crystal & symmetry & case & method & remark & result \\
\hline
gas-phase ligand exchange AlH(CH3CH(CH3)O)(CH3) + SiH4 → AlH2(CH3CH(CH3)O) + SiH3CH3 & - & - & ωB97M-V//ωB97X-D3(BJ) & not checked against measurements & molar reaction enthalpy Δ$_{r}$H at T = 298 K 6.7 kJ/mol; ΔG of reaction at 100 °C and 1 bar 2.5 kJ/mol; ΔG of reaction at 200 °C and 1 bar 0.6 kJ/mol; ΔG of reaction at 300 °C and 1 bar -1.5 kJ/mol; ΔG of reaction at 400 °C and 1 bar -3.7 kJ/mol \\
gaseous Ru(CO)2(N2) & - & name: dicarbonyl(dinitrogen)ruthenium & binary-encounter-Bethe (BEB) theory on G0W0 levels//ωB97X-D3(BJ) & not checked against measurements & peak electron-impact total ionization cross section (TICS) 16.3 Å²; position of the maximum in the electron ionisation cross-section 82 eV \\
amorphous oxide of Ga and Zn in the atomic ratio 1:2 & - & O atom (of a hydroxyl; neighbours Zn at 2.04 Å (which has 4 O), Zn at 2.05 Å (4 O), Zn at 2.12 Å (4 O); H at 0.979 Å; 0.98 Å from the defect) at interstitial H (charge +1; as a hydroxyl; nearest metals Zn at 2.3 Å, Zn at 2.4 Å, Ga at 2.5 Å, Zn at 2.5 Å and Zn at 2.5 Å), 1 eV broadening, energy scale calibrated to ZnO's measured peak & LAK with a full core hole on r2SCAN geometries & such values missed their lab check; a learned potential made the glass & oxygen K-edge photoabsorption onset (defined by σ reaching 0.25 Mb) 533.71 eV; centre of gravity of the oxygen K-edge X-ray absorption spectrum over 528–548 eV 539.25 eV; photon energy of the 1st of 2 absorption maxima at the oxygen K edge 536.7 eV; E$_{peak}$ (O K-edge XAS, 2nd of 2 peaks) 538.9 eV \\
bare Ge(100), with buckled dimers (p(2×2)) & - & band of the symmetric C-H stretch of CH3 bonded to N (5 modes per cell) at the reacting site after the step Hf(NMe2)4 → Hf(NMe2)3* + NMe2*, 1.3 nm² cell & rev-vdW-DF2 & the product may have lower forms & d$_{avg}$ of the bonds involved in the stretching mode 1.108 Å \\
bare monoclinic ZrO2(-111) & - & C atom (bonded to 3 H and In; C-In 2.19 Å) of intact adsorbed InMe3, coverage 0.75 per nm² & PBEsol ΔSCF on r2SCAN+rVV10 geometries & its lab check passed, but had no case like this & binding energy E$_{b}$ of the carbon 1s level with respect to the vacuum level of the surface without adsorbates (calibrated to one measured line) 288.60 eV \\
molecular N$_{2}$ at an interstitial site in a-InGaZnO$_{4}$ & - & mean over sites beside voids & HSE06 (relaxed in HSE06) & a learned potential made the glass; not checked against measurements; a lower hop is often missed; one hop doesn't show how mobile it is & lowest single-hop migration barrier of N$_{2}$ in charge state 0 1.67 eV \\
substitutional Hf on the Zr site in amorphous ZrB$_{2}$ & - & mean over sites & PBEsol on r2SCAN geometries & not checked against measurements; a learned potential made the glass; sites were chosen for an easy hop of the host's atom & binding energy of the solute–V_Zr pair at neighbouring sites (positive = bound) -0.02 eV; hopping barrier to a neighbouring vacant Zr site 1.54 eV; vacancy-hop activation energy relative to Zr self-diffusion (migration barrier difference minus binding energy) 0.16 eV \\
clean amorphous Al$_{2}$O$_{3}$ & - & C atom (in C2H5S; bonded to 3 H and C) of reacted EtSH (split into C2H5S (on Al) and H (on O)), coverage 0.90 per nm² & r2SCAN ΔSCF on r2SCAN+rVV10 geometries & not checked against measurements; one small patch, and a learned potential made the glass; other products may be lower & C 1s XPS chemical shift from C bound to 3 H and one C in gas-phase CH3CH2SH -1.13 eV; initial-state part of the C 1s shift (relative to C bonded to 3 H and C in gaseous EtSH) -0.22 eV; final-state (screening) part of the C 1s shift (relative to C bonded to 3 H and C in gaseous EtSH) -0.91 eV \\
amorphous mixed oxide of indium, gallium and zinc in the atomic proportions 10:1:1 & - & In atom (neighbours O at 2.09, 2.17, 2.19, 2.21, 2.25 and 2.30 Å; nearest metal In at 3.12 Å; 2.39 Å from the defect) at interstitial H (charge +1; as a hydroxyl; nearest metals In at 2.4 Å, In at 2.6 Å, In at 2.7 Å, In at 2.8 Å and In at 3.1 Å) & LAK ΔSCF on r2SCAN geometries & not checked against measurements; a learned potential made the glass; without the cell's charged background, about 0.2 eV higher per unit of positive charge & indium 3d core-level binding energy minus its mean value in the film without defects 0.25 eV \\
amorphous oxide of In and Ga in the atomic ratio 2:1 & - & In atom (bonded to 5 O; to 6 O without the defect; 2.75 Å from the defect) at interstitial H (charge -1; as a hydroxyl; nearest metals Ga at 2.4 Å, In at 2.5 Å, In at 2.7 Å, In at 2.7 Å and In at 2.8 Å) & LAK on r2SCAN geometries & such values missed their lab check, which had only other elements; a learned potential made the glass; metals trap two of the electrons, and in HSE06 such forms are almost never as stable as charge +1 & ¹¹⁵In quadrupolar coupling constant C_Q 189 MHz \\
zinc blende GeSi & - & hydrogen interstitial next to a vacancy on the silicon sublattice, an ordered alloy, net spin 1 μB at charge 0 and 2 μB at charge -1 & HISS & the spin is unsure; such values missed their lab check & 0 K emission peak width (FWHM) for capture of a CBM electron by the 0 charge state 0.10 eV \\
N$_{2}$O* dissociation to NO* and N* on the Ru(0001) surface at a Cp precoverage of 1.9 nm⁻² & - & 1.59 nm² cell & RPBE//rev-vdW-DF2 & not checked against measurements & energy change of the surface reaction, each species adsorbed on its own -2.03 eV \\
amorphous mixed oxide of indium, gallium and zinc in the atomic proportions 3:1:1 & - & O atom (bonded to 2 In and 1 Ga at 1.85 to 2.19 Å), defect-free, quenched sample 5 & r2SCAN with semicore states & such values missed their lab check; a learned potential made the glass & oxygen-17 quadrupolar coupling C_Q 5.27 MHz \\
amorphous GeO2 & - & reaction Ge-O + HBr → Ge-Br + H-O of one molecule with one Ge-O bond, at one 1.74 Å bond picked as typical, with the attacked Ge bonded to 4 O, and the leaving O to 2 Ge at an angle of 127° to the bond & rev-vdW-DF2 on r2SCAN+rVV10 geometries & barely checked against measurements; a learned potential made the glass; probably about 0.2 eV too low, to judge by coupled cluster on molecules; the attacked bond doesn't fully break; a higher saddle may lie on the way & ΔE‡ (relative to the separated gas molecule and glass) 0.70 eV; energy barrier relative to the most stable pre-reaction complex at the bond 1.16 eV \\
β-Ga$_{2}$O$_{3}$ & No. 12 & vacancy on the oxygen sublattice next to nitrogen incorporated on the oxygen sublattice, on the O site with 4 Ga neighbours at a mean 2.01 Å and the O site with 3 Ga neighbours at a mean 1.87 Å, net spin 1 μB at charge +2 and 0 μB at charge +1, in a metastable form at charge +1 & r²SCAN & this method missed its lab check & double donor level (2+/1+) above E$_{v}$ 1.47 eV; double donor level (2+/1+) below E$_{c}$ 1.55 eV \\
m-HfO$_{2}$ & - & zirconium incorporated on the hafnium sublattice next to calcium incorporated on the hafnium sublattice, charge -1, spin 1/2, about C1 symmetry, nucleus: Zr with 7 O at 1.95 to 2.30 Å, part of the defect, 3.83 Å from the atom with the most spin & DD-PBE0 on HSE06 geometries & this charge is never the stable one; the isotropic part lacks core polarization & anisotropic component (A∥ − A$_{iso}$)/2 of the ⁹¹Zr hyperfine tensor -0.09 MHz \\
OH-terminated α-cristobalite SiO$_{2}$(101) with 4.9 OH nm⁻² as single silanols & - & reaction O-SiH3* + iPrOH → O-SiH2(OiPr)* + H2 (co-reactant's ligand exchange; following O-H* + SiH3(NiPr2) → O-SiH3* + HNiPr2; the grafted Si is bonded to one O of the surface), 1.63 nm² cell & r2SCAN+rVV10 & charges from the smooth valence density & q$_{Bader}$(reacting Si) at the TS 2.91 e \\
Al3Sc & Pm-3m & randomly placed Hf atoms on Sc sites, 12.0 per 100 lattice sites, or 48% of the Sc sites & PBEsol & - & atomic RMSD from ideal lattice sites 0.01 Å; maximum principal strain relative to the perfect crystal at equal volume, in any cell, ±2 percentage points 0.2 % \\
H_i point defect near the interface of a-La$_{2}$O$_{3}$ on a-HfO$_{2}$ & - & 5.3 Å into the amorphous La2O3 from interface 2, bonded to 1 La + 1 O at charge +1, bonded to 3 La at charge -1, Fermi level at the VBM of amorphous La2O3, against H2 molecules & HSE06 & one site in one model; includes a wider rearrangement of the stack; the H stays a proton, with its electrons on the stack's own atoms; not checked against measurements & formation energy (q = 0) 0.87 eV \\
CdTe & - & vacancy on the tellurium sublattice, charge 0 & r²SCAN & the vacancy's electrons may be shared out unevenly & q$_{Bader}$(Cd) averaged over 2 atoms 2.0 Å from the defect center 0.36 e; q$_{Bader}$(Cd) averaged over 2 atoms 3.4 Å from the defect center 0.56 e; q$_{Bader}$(Te) averaged over 2 atoms 4.3 Å from the defect center -0.60 e; q$_{Bader}$(Te) averaged over 4 atoms 4.5 Å from the defect center -0.60 e; q$_{Bader}$(Te) averaged over 6 atoms 4.7 Å from the defect center -0.59 e \\
the reaction CH2NH* → CHNH* + H* on Al-terminated D023-ZrAl3(110) & - & - & optB88-vdW//rev-vdW-DF2 & not checked against measurements & energy change of the surface reaction, each species adsorbed on its own 0.08 eV \\
NbN & P-6m2 & Fe migration by the vacancy mechanism, on Nb's site, paired with a vacancy of Nb & PBEsol on r2SCAN geometries & the same calculation in r2SCAN missed its lab check & E$_{a}$ for diffusion at constant c$_{v}$ 2.41 eV \\
ZrB2 & P6/mmm & In on Zr's site & r²SCAN & - & In Bader charge 1.11 e; magnetic moment on the In atom 0 μ_B; V$_{rel}$ 1.5 Å³; d$_{min}$(In-B) 2.58 Å; d$_{min}$(In-Zr) 3.15 Å \\
Si & No. 227 & Be substituting for Si at the 90° Shockley partial, Burgers vector 1/6⟨112⟩, line along ⟨110⟩, glide plane (111), core structure: glide set, with the double-period reconstruction, one defect per 15.4 Å of line & HSE06 on r2SCAN geometries & the same calculation in r2SCAN missed its lab check & segregation energy from the bulk (charge state -2) to the dislocation core (charge state -1), Fermi level at mid-gap, sign chosen so that positive means attraction 0.48 eV; defect–dislocation binding energy for q = 0, positive for attraction 0.93 eV; defect–dislocation binding energy for q = -1, positive for attraction 0.65 eV; defect–dislocation binding energy for q = -2, positive for attraction 0.30 eV \\
SeOF$_{2}$ in the solid state & - & molecular crystal, space group Pca21, 4 formula units per primitive cell & rev-vdW-DF2 & this method missed its lab check on differences between like compounds; probably too high, as the crystal has no thermal expansion or disorder; the crystal's bond lengths may be wrong, to judge by measurements & ΔS$_{sub}$(298 K, 1 bar) 180 J/(mol K) \\
amorphous oxide of In and Ga in the atomic ratio 1:5 & - & O atom (of a hydroxyl; neighbours Ga at 2.00 Å (which has 5 O), In at 2.22 Å (6 O), In at 2.32 Å (5 O); H at 0.991 Å; 0.99 Å from the defect) at interstitial H (charge +1; as a hydroxyl; nearest metals Ga at 2.5 Å, Ga at 2.6 Å, In at 2.8 Å, Ga at 2.8 Å and In at 2.9 Å), 1 eV broadening, energy scale calibrated to ZnO's measured peak & r2SCAN with half a core hole & not checked against measurements; a learned potential made the glass & σ$_{peak}$ (O K-edge absorption, 1st of 2 peaks) 0.64 Mb; O K-edge XAS intensity at the top of peak 2 of 2 (as a cross section) 1.61 Mb \\
N3≡Si• dangling bond near the Si$_{3}$N$_{4}$/GaN(1-100) interface & - & 5.0 Å into the amorphous Si3N4 from interface 2, total charge 0, reaction: Si• + H2 → Si-H + H & RPBE & one path at one site in one model; an end point may not be fully relaxed; the bonds that change differ from those named; not checked against measurements & reaction energy ΔE$_{r}$ with non-interacting reactants and non-interacting products 1.10 eV \\
the aqueous cleavage of the Si-Ge bond of SiH2(GeH3)-GeH3 (a cluster model of SiGe) by F⁻ with NH4⁺ & - & 3 further explicit waters, etchant at 1 mol/L, its parts already together, associative path & r2SCAN-D4/SMD//B3LYP-D4 & this method missed its lab check & free energy of the pre-reaction complex with respect to the isolated reactants at 25 °C 27.6 kJ/mol; ΔG of TS1 for Si-F bond formation at 25 °C with respect to the separate reactants 70.3 kJ/mol; Gibbs free energy of the first intermediate (adduct) relative to the separated reactants at 25 °C 52.2 kJ/mol; ΔG(separated reactants → Int2) at 25 °C, with the bond cleaved and a new substituent on the central atom 76.1 kJ/mol; relative Gibbs energy of IM3 at 25 °C (bond broken, new group bound to the center, separated reactants = 0) 81.5 kJ/mol; relative Gibbs energy of TS4 (hydrogen transfer, 25 °C, separated reactants taken as zero) 83.9 kJ/mol \\
2H-Se$_{2}$W & - & chlorine incorporated on the selenium sublattice next to chlorine incorporated on the selenium sublattice, 2H polytype, at the measured lattice, charge -1, C2v but nearly D3h symmetry, local vibrational mode: the only one, in a phonon gap & r²SCAN & its lab check passed, but had no case like this & ω$_{harm}$ 157 cm-1; harmonic wavenumber (³⁷Cl in place of ³⁵Cl at both of the defect's Cl) 155 cm-1 \\
gaseous CoCp(CO)(py) & - & name: carbonyl(cyclopentadienyl)(pyridine)cobalt & PBE0-D3(BJ)//ωB97X-D3(BJ) & a ground state's spin is unsure & singlet–triplet electronic energy gap (E$_{S}$ − E$_{T}$) 0.04 eV \\
free monolayer of h-BN & - & one impact of a neutral 5 eV H atom, incident along the normal, on a line that passes 0.71 Å from B at the top and 0.73 Å from N at the top, slab at 0 K, at the moment of the greatest force on the projectile & r2SCAN molecular dynamics & one trajectory, not a mean & force F exerted on the projectile 14.8 eV/Å; distance between the projectile and the nearest B atom 0.95 Å; depth z of the projectile (z = 0 at the topmost host atom, z > 0 below) -0.63 Å; instantaneous projectile kinetic energy 0.11 eV \\
O on N's site with added H near the interface of Al2SiO5 on GaN(0001) & - & 4.1 Å into the GaN from interface 1, the Ga face, (0001), of GaN against Al2SiO5 & HSE06 & one site in one model; its depth differs with its charge & total spin moment in charge state +2 0.00 μ_B \\